Computed values

We ran HSE on Hf3ZrC2Te2 [P3m1, no. 156] and found that its calculated E_g is 0.00 eV. When In7NAs6 [R3m, no. 160] is calculated with PET-OMat-S (machine-learned potential), the elastic modulus C44 is 22.52 GPa, the Poisson's ratio (Hill) is 0.299, the Vickers hardness (empirical model) is 3.642 GPa, the longitudinal wave velocity of the polycrystalline aggregate is 3.932 km/s, the aggregate shear-wave velocity V_S is 2.106 km/s and the θ_D from elastic constants is 231.6 K. We ran r²SCAN on Y4Sb3Te [Pmm2, no. 25] and found that its ΔH_f is -1.42 eV atom⁻¹. When C10H8N2 [P21/c, no. 14] is calculated with PBEsol+D3(BJ) (remark: doubtful), the m_h* (harmonic average over directions) is 4.870 mₑ.